Calculated properties

compound, space group, system, functional, remark, result
the gas-phase oxidative addition MoCp(CO)(NO) + HI → MoHCpI(CO)(NO), -, -, ωB97X-D3(BJ) (ωB97X-V for some structures), -, entropy of reaction at 298 K and 1 bar -154.2 J/(mol K); zero-point energy correction to the reaction enthalpy 12.4 kJ/mol
3C-SiC, F-43m, "Be on C's site, charge +4, Be relaxed off the site, like an interstitial beside a vacancy", PBEsol, "from a small supercell, whose images affect the defect strongly", on-site force constant of Be along the softest direction 8.9 eV/Å²; on-site IFC of Be (intermediate axis) 12.7 eV/Å²; Be self-force constant along the stiffest principal axis 12.7 eV/Å²